First-principles data

Compound	Case	Method	Remark	Bond dissociation energy at 0 K [eV]
gas-phase dissociation GaMe2Et → GaMe2 + C2H5	-	ωB97M-V//ωB97X-D3(BJ)	not checked against measurements	3.00
the gas-phase dissociation ReBr2 → ReBr + Br	-	PBE0-D3(BJ)//ωB97X-D3(BJ)	not checked against measurements; a ground state's spin is unsure	4.12
dissociation of YOCl into YCl and O in the gas phase	-	ωB97M-V//ωB97X-D3(BJ)	not checked against measurements	6.49
dissociation of WOS into WS and O in the gas phase	-	r2SCAN-D4//ωB97X-D3(BJ)	not checked against measurements; a ground state's spin is unsure	7.60
the gas-phase dissociation SiMe2(OEt) → SiMe2 + OEt	-	PBE0-D3(BJ)//ωB97X-D3(BJ)	not checked against measurements; a structure keeps a stray imaginary mode	3.72
reaction LaS(g) → La(g) + S(g)	-	r2SCAN-D4//ωB97X-D3(BJ)	not checked against measurements; includes a large, rough spin-orbit shift; an atom's spin-orbit lowering may be too small	5.71
the gas-phase dissociation n-C3F7OCH3 → CF3CF2CF2OCH2 + H	parent molecule: heptafluoropropyl methyl ether	B2GP-PLYP-D3(BJ)//ωB97X-D3(BJ)	not checked against measurements	4.21
dissociation of TaO(OH)3 into Ta(OH)3 and O in the gas phase	-	CCSD(T)//ωB97X-D3(BJ)	not checked against measurements	8.04
bond scission in a free TaO(OH) molecule to form TaO and OH	-	B2GP-PLYP-D3(BJ)//ωB97X-D3(BJ)	not checked against measurements	4.95
bond scission in a free ZrCl3(NCO) molecule to form ZrCl3 and NCO	-	r2SCAN-D4//ωB97X-D3(BJ)	not checked against measurements	4.97
the gas-phase dissociation GeCp(OH) → Ge(OH) + Cp	-	r2SCAN-D4//ωB97X-D3(BJ)	not checked against measurements	2.75
bond scission in a free MoCl(CO)3 molecule to form MoCl(CO)2 and CO	-	B2GP-PLYP-D3(BJ)//ωB97X-D3(BJ)	not checked against measurements; a ground state's spin is unsure	2.12
dissociation of CF3 into CF2 and F in the gas phase	-	ωB97M-V//ωB97X-D3(BJ)	not checked against measurements	3.53
dissociation of TiOBr into TiO and Br in the gas phase	-	CCSD(T)//ωB97X-D3(BJ)	not checked against measurements; some of this molecule's thresholds have a large triples correction	4.02
gas-phase dissociation Zn(NEt2) → Zn + NEt2	-	B2GP-PLYP-D3(BJ)//ωB97X-D3(BJ)	not checked against measurements	0.50
the gas-phase dissociation Ru(allyl)I(CO) → Ru(allyl)I + CO	-	ωB97M-V//ωB97X-D3(BJ)	not checked against measurements; far from the other functionals	1.79